Simulation summary

formula, symmetry, system, theory, remark, result
"HBr* + * → Br* + H* on Si-terminated NbSi₂(10-12), with * a surface site", -, -, r²SCAN+rVV10//rev-vdW-DF2, the same calculation in rev-vdW-DF2 missed its lab check; the saddle is mainly another motion than the bond's breaking, "intrinsic activation energy of the surface step, from the adsorbed reactant 0.09 eV; apparent activation energy relative to the gas-phase reactant -0.19 eV"
"hydroxylated α-Al2O3(0001), with 15.3 bridging OH per nm²", -, "reaction O-H* + SiH4 → O-SiH3* + H2 (first ligand exchange), 1.37 nm² cell", transition-state theory on rev-vdW-DF2//r²SCAN+rVV10, r2SCAN+rVV10 missed its lab check on barriers, "log10[k(300 °C)/s⁻¹], starting from the adsorbed state -0.7; log10[k(400 °C)/s⁻¹], starting from the adsorbed state 1.1"
gas-phase dissociative ionization e⁻ + AuCl(CNMe) → Au(CNMe)⁺ + Cl + 2 e⁻, -, CNMe: methyl isocyanide, r²SCAN-D4//ωB97X-D3(BJ), not checked against measurements, reaction threshold energy from thermochemistry at 0 K 11.40 eV
Ta substituting for Ti at the 180° domain wall on (100) in tetragonal PbTiO₃, -, "with a and b clamped to SrTiO3, charge +1, defect at (0.5, 0.5, 0.5) of the non-polar parent's cell, one defect per 65 Å² of wall, wall moving held flat", r²SCAN on r²SCAN+rVV10 geometries, not checked against measurements, "domain-wall propagation barrier in the absence of the defect, at equal wall area 0.331 eV"
C₂H₆/Mo₅Si₃(110) (Si-terminated), -, -, rev-vdW-DF2, this method missed its lab check on binding energies, adsorption free energy in the harmonic approximation at 200 °C and 10 Pa 0.69 eV; adsorption free energy in the harmonic approximation at 300 °C and 10 Pa 0.87 eV; adsorption free energy in the harmonic approximation at 400 °C and 10 Pa 1.05 eV
gas-phase dissociation SiMe2(SiMe3) → SiMe(SiMe3) + CH3, -, -, B2GP-PLYP-D3(BJ)//ωB97X-D3(BJ), not checked against measurements, bond dissociation energy (BDE) at 0 K 2.93 eV
O interstitial at the coincidence-site interface between Si-terminated CoSi₂(111) and Ta-terminated WC-type TaN(0001), -, "one solute atom per 0.86 nm², matched at 7:12 surface cells, rotated by 10.9°, TaN strained by -2.2% and -2.2%", RPBE, "the same calculation in r2SCAN missed its lab check; an idealized interface, with no sites tried inside the TaN; the conductor would break within itself first", "solute-induced change in the work of separation per solute atom in the Rice-Wang model, solute on the CoSi₂ side after fracture (negative = embrittling) -0.20 eV"
IGZO, R3m, Ti at the Ga position, DD-RSH-CAM, less sure for a partly filled d or f shell; the host's gap may be too wide; this method missed its lab check, trap level Et − Ev (+1/0) 4.34 eV; trap depth Ec − Et (+1/0) 0.12 eV
aqueous [SnCl(OH)2]⁻, -, "trigonal pyramidal, singlet", ωB97M-V/SMD//B3LYP-D4 with no outer waters, -, Wiberg bond order of the Sn–Cl bond 0.55; lowest Wiberg index between tin and a hydroxo ligand 0.59; largest Sn–O(hydroxo) Wiberg bond index 0.61
amorphous indium gallium zinc oxide with an atomic ratio of In:Ga:Zn = 5:1:6, -, "O atom (bonded to 3 In and 1 Zn; 3.38 Å from the defect) at an O vacancy holding two H (charge +2; as one H on metal and a hydroxyl; the missing O was bonded to 1 In and 3 Zn; nearest metals Zn at 1.8 Å, In at 2.0 Å, Zn at 2.4 Å, Zn at 2.4 Å and In at 3.6 Å)", HSE06 on r²SCAN geometries, such values missed their lab check; a learned potential made the glass; includes a lasting rearrangement of the glass, ¹⁷O quadrupolar coupling constant C_Q 2.61 MHz
butanal adsorbed on α-cristobalite SiO2(101) with 2.4 OSiMe3 and 2.4 OH per nm², -, "coverage 0.61 per nm², reacted: C5H11O (with CH3 from the surface, on Si)", r²SCAN+rVV10, not checked against measurements; one of several forms of this termination; other products may be lower, "reactive chemisorption energy, gas-phase reference (negative = exothermic) -1.93 eV"
reaction [Zr(OH)₄(H₂O)₂] + H₄SiO₄ ⇌ [Zr(H₃SiO₄)(OH)₃(H₂O)₂] + H₂O in aqueous solution, -, "ligand, in any protonation state: silicate", PBE0-D3(BJ)/SMD//B3LYP-D4 with no outer waters, "not checked against measurements, and ωB97M-V/SMD's mean absolute error on binding constants is 8.1 log units", log K value for the reaction at 25 °C 4.7
dissociative electron attachment to gas-phase SeO₂(OH)₂ producing SeO₂(OH)⁻ and OH, -, -, PBE0-D3(BJ)//ωB97X-D3(BJ), not checked against measurements, reaction threshold energy from thermochemistry at 0 K -1.05 eV
the gas-phase dissociation RuCpCl(CO)⁻ → RuCp(CO) + Cl⁻, -, -, ωB97M-V//ωB97X-D3(BJ), not checked against measurements, 0 K dissociation energy 2.22 eV
"two-layer SnS₂ in parallel orientation (bottom layer AbC, top layer BcA)", -, "sites lettered from the bottom, anions in capitals", HSE06-D3(BJ) on r²SCAN+rVV10 geometries, "not checked against measurements; sensitive to the layer spacing, which this method didn't relax", E − E(AbC AbC) 13.54 meV per unit cell
"an extra Ga atom in amorphous SiO2 of ordinary density, built by bond switching", -, "charge 0, mean over cells' lowest sites", r2SCAN, not checked against measurements; the glass is a bond-switching model, E_sol (ref. bulk Ga) 2.51 eV; solution energy relative to an isolated Ga atom -0.32 eV